pair of neutral Mo and Sb atoms in vacuum, lowest-energy state found, zero impact parameter, as a function of c.m. collision energy by scalar-relativistic r²SCAN (remark: not checked against measurements) -> r_min at 1 eV 2.028 Å, r_min at 3 eV 1.934 Å, r_min at 10 eV 1.756 Å, r_min at 30 eV 1.526 Å, r_min at 100 eV 1.225 Å, r_min at 300 eV 0.954 Å
pair of neutral Cr and Ta atoms in vacuum, lowest-energy state found, zero impact parameter, as a function of c.m. collision energy by scalar-relativistic Hartree-Fock (remark: not checked against measurements) -> r_min at 300 eV 0.838 Å, r_min at 1000 eV 0.627 Å, r_min at 3000 eV 0.4521 Å
pair of neutral Na and Tc atoms in vacuum, lowest-energy state found, zero impact parameter, as a function of c.m. collision energy by scalar-relativistic Hartree-Fock (remark: not checked against measurements) -> r_min at 3000 eV 0.3223 Å
pair of neutral B and Cs atoms in vacuum, lowest-energy state found, zero impact parameter, as a function of c.m. collision energy by scalar-relativistic Hartree-Fock (remark: not checked against measurements) -> r_min at 3000 eV 0.2605 Å
an isolated pair of neutral N and Tc atoms, lowest electronic state found, head-on collision, by centre-of-mass energy by scalar-relativistic PBE0 (remark: not checked against measurements) -> r_min at 1 eV 1.251 Å, r_min at 3 eV 1.215 Å, r_min at 10 eV 1.127 Å, r_min at 30 eV 0.994 Å, r_min at 100 eV 0.809 Å, r_min at 300 eV 0.626 Å
an isolated pair of neutral Sc and Y atoms, lowest electronic state found, head-on collision, by centre-of-mass energy by scalar-relativistic PBE0 (remark: not checked against measurements) -> r_min at 1 eV 1.968 Å, r_min at 3 eV 1.823 Å, r_min at 10 eV 1.602 Å, r_min at 30 eV 1.349 Å, r_min at 100 eV 1.061 Å, r_min at 300 eV 0.814 Å
pair of neutral F and Zn atoms in vacuum, lowest-energy state found, zero impact parameter, as a function of c.m. collision energy by scalar-relativistic ωB97M-V (remark: not checked against measurements) -> r_min at 1000 eV 0.4032 Å, r_min at 3000 eV 0.2608 Å
an isolated pair of neutral Zr and Tl atoms, lowest electronic state found, head-on collision, by centre-of-mass energy by scalar-relativistic CCSD(T) (remark: not checked against measurements; lacks spin-orbit coupling, which matters here; less sure, as one determinant describes the pair poorly) -> r_min at 1 eV 2.273 Å, r_min at 3 eV 2.109 Å